Computed values

MgP4O6Cl10 (P-1) was studied in r2SCAN+rVV10, where its bulk modulus K equals 10 GPa.